DFT results

We ran r2SCAN-L on CdZnIn₄O₈ (No. 160) ((0001)-plane biaxial strain: +1.6%) and found that its calculated energy gap is 0.65 eV.

We ran BEEF-vdW on Y₂Sc₂AlN₅ (No. 160) and found that its calculated energy gap is 0.29 eV.

When Cs₂MgPbCl₆ (No. 225) is calculated with PBEsol+D3(BJ), the calculated energy gap is 3.63 eV.

We ran HSE06 hybrid DFT on W (Pm-3n) (+1.5% biaxial strain in the (001) plane) and found that its calculated energy gap is 0.00 eV. In experiments on unstrained W (β, Pm-3n), the band gap is 0 eV (a metal, no gap).

When TiPt₂S₂Se₄ (No. 12) (at the lattice parameters of HfPt₂S₂Se₄) is calculated with DFT-LDA, the calculated energy gap is 0.28 eV.

When YSc2InN4 (I4/mmm) (-1% uniaxial strain along [110]) is calculated with DD-RSH-CAM, the calculated energy gap is 1.67 eV.

We ran r2SCAN meta-GGA on rock-salt cadmium sulfide (uniaxial [111] strain of -0.5%) and found that its calculated energy gap is 0.72 eV. In experiments on unstrained CdS (wurtzite, P63mc), the band gap is 2.41 eV (300 K).

When cubic perovskite CsHgF₃ ((111)-plane biaxial strain: -1.2%) is calculated with HSE06@PBE, the calculated energy gap is 2.53 eV.

When Cs₂LiAlCl₆ (No. 164) is calculated with WC, the calculated energy gap is 4.71 eV.

We ran DD-RSH-CAM+SOC on AgAuBi₂O₄ (No. 12) and found that its calculated energy gap is 2.53 eV.

We ran LAK on LiAgIn2Se3S (P1) and found that its calculated energy gap is 1.71 eV.

When LiNbO3-type magnesium metasilicate (external pressure of 6 GPa) is calculated with r2SCAN meta-GGA, the calculated energy gap is 6.84 eV. Experimentally, MgSiO3 (enstatite, Pbca) at ambient pressure has a band gap of 8.8 eV (300 K, normal-incidence specular reflectance).